Computed values

When HgAlBSnO6 (R3) is calculated with HSEsol, the calculated E_gap is 3.0 eV.

We ran PET-MAD-S 1.6 (machine-learned potential) on a neutral Ta vacancy in TaW5Mo2 (I4/mmm) (32-atom cell, from the pure elements) and found that its formation energy E_f is 3.9 eV.